Calculated properties

We ran optB88-vdW//rev-vdW-DF2 on Ti(NH)I₃* dissociation into TiI₃* and NH* on the N/Ti-terminated TiN(100) surface (remark: this method puts whole depositions too far uphill) and found that its reaction energy with each species adsorbed separately is 1.94 eV.
We ran r²SCAN+rVV10//rev-vdW-DF2 on the reaction CH2NH* → CH2* + NH* on Mo(111) (remark: not checked against measurements) and found that its reaction energy with each species adsorbed separately is -0.48 eV.
We ran HSE06-D3(BJ)//r²SCAN+rVV10 on the reaction SiH4(g) + H* → SiH3* + H2(g) (exchange with a surface group; the molecule's H atom bonds to the surface group's H atom, and the rest of the molecule stays on the surface) at a surface N adatom on H-covered AlN(0001) surface with (2×2) periodicity and N adatoms (1.00 nm² cell) (remark: not checked against measurements; the product isn't quite the equation's) and found that its reaction energy from separated reactants to adsorbed products, before desorption is 2.22 eV.
When the reaction Sc(acac)2* + H* → Sc(acac)* + Hacac* on Sc/Si-terminated ScSi(010) (axes c < a < b) (Hacac: acetylacetone (enol), acac: acetylacetonate) is calculated with RPBE//rev-vdW-DF2 (remark: this method puts whole depositions too far uphill; the program warned about an electronic state), the reaction energy with each species adsorbed separately is 2.48 eV.
We ran rev-vdW-DF2 on Ti–ligand bond scission in Ti(N(CH₃)₂)Cl₂* giving TiCl₂* + N(CH₃)₂* over Al-terminated Al₃Ti(110) (remark: this method puts whole depositions too far uphill) and found that its reaction energy with each species adsorbed separately is 0.17 eV.
We ran ωB97M-V//r²SCAN+rVV10 on the reaction O-[C3H9Si]* + HfCp(NMe2)3 → O-Hf(C5H5)(NMe2)2* + [C3H9Si]NMe2 (HfCp(NMe2)3 = (cyclopentadienyl)tris(dimethylamido)hafnium) at a full inhibitor layer of (dimethylamino)trimethylsilane (bound by SiMe3(NMe2) + H* → SiC3H9* + C2H7N; 2.5 per nm²) on a-HfO₂ slab with 6.7 surface OH per nm² (1.19 nm² cell) (remark: not checked against measurements; one patch of a glass that a learned potential made; other bonds change too) and found that its final-state energy with products adsorbed, relative to reactants at infinite separation is 0.06 eV.
When the reaction Cl* + H* → HCl(g) (recombinative desorption) at neighbouring atoms of two dimers in one row (Ge-Cl and Ge-H) on otherwise H-covered Ge(001)-2×1, with one Sb atom as the first atom's partner in its dimer (no H on Sb, 2.56 nm² cell) is calculated with HSE06-D3(BJ)//r²SCAN+rVV10 (remark: not checked against measurements), the E_rxn to fully separated products is 2.31 eV.
When the reaction [C4H9O3P]H* + Ru(EtCp)(dmpd) → [C4H9O3P]Ru(EtCp)* + Hdmpd (Ru(EtCp)(dmpd) = (2,4-dimethylpentadienyl)(ethylcyclopentadienyl)ruthenium) at a full inhibitor layer of butylphosphonic acid (bound by BuPO3H2 + OH* → PC4H10O3* + H2O; 3.4 per nm²), less one molecule per cell, on a-SiO₂ slab with 4.1 surface OH per nm² (1.45 nm² cell) is calculated with ωB97M-V//r²SCAN+rVV10 (remark: not checked against measurements; one patch of a glass that a learned potential made; the slab has a lower form), the final-state energy with products adsorbed, relative to reactants at infinite separation is -1.21 eV and the reaction energy from the separated reactants to the separated products is 0.55 eV.
When SiClOCH(CH₂N(CH₃)₂)(CH₃)* → dmap* + SiCl* on Ni-terminated δ-Ni₂Si(100) (b < a < c) (dmap: 1-dimethylamino-2-propoxide) is calculated with RPBE//rev-vdW-DF2 (remark: not checked against measurements), the reaction energy with each species adsorbed separately is 0.30 eV.
We ran r²SCAN+rVV10 on the reaction HfCp2Me2 → Hf(C5H5)2Me* + Me* (with one of the surface's OH pulled off it and onto the Hf in the product's settled form, so that the unit has no bond to the surface; HfCp2Me2 = bis(cyclopentadienyl)dimethylhafnium) on Cu2O(100) with 5.6 bridging OH per nm² (a model of copper's native oxide) (1.43 nm² cell) (remark: not checked against measurements; a product has no bond to the surface, and might desorb) and found that its reaction energy from the separated reactants to the adsorbed products, with the surface annealed is -1.89 eV.
We ran rev-vdW-DF2 on the elementary step CH₃CCH₂* → CH₂CCH₂* + H* at the Ni/Si-terminated (111) surface of NiSi (remark: not checked against measurements) and found that its reaction energy with each species adsorbed separately is 0.27 eV.
When the reaction Si-H* + MoCl5 → Si-Cl* + MoHCl4 at a full inhibitor layer of butylphosphonic acid (bound by BuPO3H2 + H* → PC4H10O3* + H2; 5.1 per nm²), less one molecule per cell, on dimerized Si(100)-(2×1) surface saturated with one H atom per dimer atom (1.18 nm² cell) is calculated with HSE06-D3(BJ)//r²SCAN+rVV10 (remark: not checked against measurements), the final-state energy with products adsorbed, relative to reactants at infinite separation is -0.68 eV and the reaction energy from the separated reactants to the separated products is 0.37 eV.
When the reaction Si-O + HCl → Si-Cl + H-O of one molecule with one Si-O bond in amorphous SiO₂ (OH/Si = 1/6, modeled as Si₃₆O₇₅H₆) (at one 1.61 Å bond picked for a low product, with the attacked Si bonded to 4 O, and the leaving O to 2 Si at an angle of 141° to the bond) is calculated with rev-vdW-DF2 on r²SCAN+rVV10 geometries (remark: the same calculation in r2SCAN+rVV10 missed its lab check on reaction energies; the glass is a bond-switching model), the energy of reaction from the separated gas molecule and glass, negative when energetically favored is -0.28 eV.
We ran r²SCAN+rVV10//rev-vdW-DF2 on the elementary step CCHCHCHC* → CCHCHCC* + H* at the Al/Co-terminated (110) surface of CoAl (remark: not checked against measurements; the energy of spin polarization is rev-vdW-DF2's; the slab's lower magnetic state isn't used) and found that its reaction energy with each species adsorbed separately is 0.25 eV.
We ran optB88-vdW//rev-vdW-DF2 on the reaction Al(CH3)* → Al* + CH3* on Al/Sc-terminated Al3Sc(111) precovered with 13.8 Al per nm² (1.16 nm² cell) (remark: this method puts whole depositions too far uphill) and found that its reaction energy with each species adsorbed separately is 0.39 eV.
When the surface reaction SiCl₃CH₃* → CH₃* + SiCl₃* on the Si termination of TiSi(210) indexed with b < c < a is calculated with optB88-vdW//rev-vdW-DF2 (remark: not checked against measurements), the reaction energy with each species adsorbed separately is -0.49 eV.
When the reaction Si-CH3 + HF → Si-F + CH4 of one molecule with one Si-CH3 bond in low-k organosilicate glass (SiCOH) with a 2:3 CH3:Si ratio (Si₂₇C₁₈O₄₅H₅₄ supercell) (at one 1.83 Å bond picked as typical, with the attacked Si bonded to 3 O and 1 C, and the leaving C to 3 H and 1 Si at angles of 110°, 110° and 113° to the bond) is calculated with r²SCAN+rVV10 (remark: this method missed its lab check on reaction energies; the glass is a bond-switching model), the ΔEr (free gas + empty glass → reacted glass + free gaseous byproduct, < 0 if favorable) is -1.54 eV.
We ran rev-vdW-DF2 on the reaction Al(acac)Cl* → Al(acac)* + Cl* on Al-terminated RuAl(100) (acac: acetylacetonate) (remark: this method puts whole depositions too far uphill) and found that its reaction energy with each species adsorbed separately is 0.56 eV.
When the reaction Ru(tmm)(CO)3 → C7H5O3Ru* + H* (by C-H scission; Ru(tmm)(CO)3 = tricarbonyl(trimethylenemethane)ruthenium) at a full inhibitor layer of CF3COOH (bound by CF3COOH → C2O2F3* + ½ H2; 6.3 per nm²), less one molecule per cell, on bare Ru(0001) (1.57 nm² cell) is calculated with r²SCAN+rVV10 (remark: not checked against measurements; the inhibitors move aside, over an unknown barrier), the final-state energy with products adsorbed, relative to reactants at infinite separation is -0.02 eV.
When the reaction Mo(Cp)* → Mo* + (Cp)* on Si-terminated tetragonal MoSi2(112) is calculated with optB88-vdW//rev-vdW-DF2 (remark: this method puts whole depositions too far uphill; the surface itself rearranges), the reaction energy with each species adsorbed separately is 2.18 eV.
When NH₂NH(ads) → NHNH(ads) + H(ads) on the Ir(111) surface is calculated with rev-vdW-DF2 (remark: not checked against measurements), the reaction energy with each species adsorbed separately is 0.25 eV.
We ran rev-vdW-DF2//r²SCAN+rVV10 on the reaction RuO4 → RuO3* + O* (dissociative adsorption) on bare Cu(111) facet (0.88 nm² cell) (remark: not checked against measurements; a structure isn't fully relaxed) and found that its reaction energy relative to the separated reactants is -1.96 eV.
When SiFCH₃(ads) → SiCH₃(ads) + F(ads) on the W(110) surface is calculated with rev-vdW-DF2 (remark: not checked against measurements), the reaction energy with each species adsorbed separately is -0.49 eV.
We ran ωB97M-V//r²SCAN+rVV10 on the ligand transfer F* + Al(CH3)3 → CH3* + AlF(CH3)2, which hands CH3 to a top Ga atom (originally bonded to 3 F and 2 O; already with 1 CH3 in place of as many F) on fluorinated β-Ga2O3(010), with 11.6 F per nm² (1.37 nm² cell) (remark: not checked against measurements; the surface is metastable, as it has a lower form) and found that its reaction energy from the separated reactants to the separated products is 0.51 eV and its E_rxn for the most stable form of the surface found, isolated reactants to isolated products is 0.31 eV.
We ran RPBE//rev-vdW-DF2 on the step in which adsorbed TaBr₅ and adsorbed AlH₂ react to give adsorbed TaBr₄ and adsorbed AlH₂Br on Al-terminated Al₃Ta(110) (remark: this method puts whole depositions too far uphill) and found that its reaction energy with each species adsorbed separately is -1.68 eV.
We ran r²SCAN+rVV10//rev-vdW-DF2 on the bond scission of adsorbed SiCl₃N(CH₃)₂ that gives N(CH₃)₂* and SiCl₃* on the Si-terminated (111) surface of NiSi₂ (remark: not checked against measurements) and found that its reaction energy with each species adsorbed separately is -0.86 eV.
When the surface reaction Ta(CH₃O)(NH₃)* → Ta(CH₃O)* + NH₃* on the N termination of ε-phase TaN(101̄1) is calculated with r²SCAN+rVV10//rev-vdW-DF2 (remark: this method puts whole depositions too far uphill), the reaction energy with each species adsorbed separately is -0.45 eV.
We ran optB88-vdW//rev-vdW-DF2 on the surface reaction cyclo[CCH₂CH₂CHCHCH₂CHCH](ads) → cyclo[CCCH₂CH₂CHCHCH₂CH](ads) + H(ads) on Rh(211) (remark: not checked against measurements) and found that its reaction energy with each species adsorbed separately is -0.11 eV.
When the reaction Al(acac)(CH3)2* → Al(acac)(CH3)* + CH3* on Al/Rh-terminated RhAl(110) (acac: acetylacetonate) is calculated with rev-vdW-DF2 (remark: this method puts whole depositions too far uphill), the reaction energy with each species adsorbed separately is -0.43 eV.
We ran r²SCAN+rVV10//rev-vdW-DF2 on Al(CH₂CHCH₂)Cl₂* dissociation into AlCl₂* and CH₂CHCH₂* on the Al/Ni-terminated NiAl(110) surface (remark: this method puts whole depositions too far uphill) and found that its reaction energy with each species adsorbed separately is 0.04 eV.
We ran rev-vdW-DF2 on the reaction EtCpH* → (EtCp)* + H* on Al/Ir-terminated IrAl(110) (EtCpH: 1-ethylcyclopentadiene) (remark: not checked against measurements) and found that its reaction energy with each species adsorbed separately is 0.01 eV.
When the reaction O-H* + Ru(tmm)(CO)3 → O-Ru(CO)3(tmm·H)* (Ru(tmm)(CO)3 = tricarbonyl(trimethylenemethane)ruthenium) at a full inhibitor layer of (dimethylamino)trimethylsilane (bound by SiMe3(NMe2) + H* → SiC3H9* + C2H7N; 2.7 per nm²), less one molecule per cell, on amorphous WO₃ surface bearing 4.1 OH groups per square nanometer, a model of the native oxide on W metal (1.46 nm² cell) is calculated with r²SCAN+rVV10 (remark: not checked against measurements; one patch of a glass that a learned potential made), the final-state energy with products adsorbed, relative to reactants at infinite separation is 0.97 eV.